Computed values

Calculations on Ta2CN [Cmc21] with GGA-PBEsol yield a ρ(300 K) of 21.2 uOhm cm. With GGA-PBEsol, we obtain for MoIrZn [P4mm, tetragonal] (remark: without LO-TO splitting) a top zone-centre optical mode of 260 1/cm. Calculations on CaAg2Sn3 [P6/mmm] (on the lattice of BaAg2Sn3) with HSE06 hybrid DFT yield a DOS near E$_{F}$ (about ±0.2 eV) of 0.277 states/eV per atom. Calculations on AlSiCN [P3m1, trigonal] with HSE06+BSE yield a n(589 nm) with excitonic effects of 2.529.